DFT results

According to r²SCAN, Ir2Ba5O9 (P321, No. 150) (for T = 600 K) has a phononic part of the thermal conductivity of 1.1 W/(m·K), a phonon thermal conductivity of the isotopically pure crystal of 1.1 W/(m·K), a polycrystalline lattice thermal conductivity (100 nm grain size) of 0.99 W/(m·K), a lattice thermal diffusivity α_L of 0.46 mm²/s, a volumetric heat capacity at constant volume of 2.38 MJ/(m³ K) and a heat-capacity-weighted mean anharmonic linewidth relative to frequency (%) of 4.4.
At the r²SCAN level, Pt8V (I4/mmm, No. 139) (for T = 600 K) (remark: metallic, and in good metals electrons carry most of the heat; the lattice part leaves out scattering by electrons, so may be too high) shows an a-axis lattice thermal conductivity of 2.0 W/(m·K), a lattice contribution to the b-axis thermal conductivity of 2.0 W/(m·K) and a κ_L along c of 2.5 W/(m·K).
According to r²SCAN, huntite-type LaSc3B4O12 (for T = 600 K) has a phononic part of the thermal conductivity of 1.9 W/(m·K), a phonon thermal conductivity of the isotopically pure crystal of 1.9 W/(m·K), a polycrystalline lattice thermal conductivity (100 nm grain size) of 1.8 W/(m·K), a lattice thermal diffusivity α_L of 0.59 mm²/s, a volumetric heat capacity at constant volume of 3.16 MJ/(m³ K) and a heat-capacity-weighted mean anharmonic linewidth relative to frequency (%) of 6.6.
According to r²SCAN+rVV10, ZrTeS2 (P21/m, No. 11) (for T = 600 K) has a phononic part of the thermal conductivity of 3.1 W/(m·K), a phonon thermal conductivity of the isotopically pure crystal of 3.2 W/(m·K), a polycrystalline lattice thermal conductivity (100 nm grain size) of 2.3 W/(m·K), a lattice thermal diffusivity α_L of 1.8 mm²/s, a volumetric heat capacity at constant volume of 1.74 MJ/(m³ K) and a heat-capacity-weighted mean anharmonic linewidth relative to frequency (%) of 3.2.
At the r²SCAN level, Ba7Ge(BO3)6 (R-3) (at 600 K) shows an a-axis lattice thermal conductivity of 0.83 W/(m·K), a lattice contribution to the b-axis thermal conductivity of 0.83 W/(m·K) and a κ_L along c of 0.90 W/(m·K).
At the r²SCAN level, GeRuS (Pmn21, No. 31) (for T = 300 K) shows a phononic part of the thermal conductivity of 20 W/(m·K), a phonon thermal conductivity of the isotopically pure crystal of 22 W/(m·K), a polycrystalline lattice thermal conductivity (100 nm grain size) of 11 W/(m·K), a lattice thermal diffusivity α_L of 8.6 mm²/s, a volumetric heat capacity at constant volume of 2.29 MJ/(m³ K) and a heat-capacity-weighted mean anharmonic linewidth relative to frequency (%) of 0.46.
According to r²SCAN+U, NbCrF6 (P-1, No. 2) (for T = 300 K) has a phononic part of the thermal conductivity of 2.7 W/(m·K), a phonon thermal conductivity of the isotopically pure crystal of 2.7 W/(m·K), a polycrystalline lattice thermal conductivity (100 nm grain size) of 2.3 W/(m·K), a lattice thermal diffusivity α_L of 1.1 mm²/s, a volumetric heat capacity at constant volume of 2.42 MJ/(m³ K) and a heat-capacity-weighted mean anharmonic linewidth relative to frequency (%) of 5.6.
According to r²SCAN+rVV10, MgCa4Se5 (R-3m, No. 166) (for T = 600 K) has a phononic part of the thermal conductivity of 3.2 W/(m·K), a phonon thermal conductivity of the isotopically pure crystal of 3.3 W/(m·K), a polycrystalline lattice thermal conductivity (100 nm grain size) of 2.7 W/(m·K), a lattice thermal diffusivity α_L of 1.9 mm²/s, a volumetric heat capacity at constant volume of 1.66 MJ/(m³ K) and a heat-capacity-weighted mean anharmonic linewidth relative to frequency (%) of 4.0.